r²SCAN predicts that Ir2NiSn [P4/mmm, no. 123] has a density of states within about 0.2 eV of the Fermi energy of 0.785 states/eV per atom and an average Fermi velocity of 3.394 10⁵ m/s.